an isolated pair of neutral N and Na atoms, lowest electronic state found, positive if the Na end is positive by scalar-relativistic r2SCAN → electric dipole moment μ(r = 0.3 Å) -2.24 D, electric dipole moment μ(r = 0.35 Å) -2.21 D, electric dipole moment μ(r = 0.4 Å) -2.42 D, electric dipole moment μ(r = 0.45 Å) 1.07 D, electric dipole moment μ(r = 0.5 Å) 0.80 D, electric dipole moment μ(r = 0.6 Å) -0.11 D